First-principles data

Crystal, Symmetry, Method, Electron DOS effective mass [m_e], Nc at room temperature [cm^-3], Energy separation to the next conduction band [eV], Hole effective mass mp* [m_e], Hole density-of-states effective mass [m_e], Effective density of states at the valence band edge at room temperature [cm^-3]
Rb2LaDySe4, P2/m, r2SCAN+rVV10, 0.92, 2.2e+19, 0.05, 0.89, 1.4, 4e+19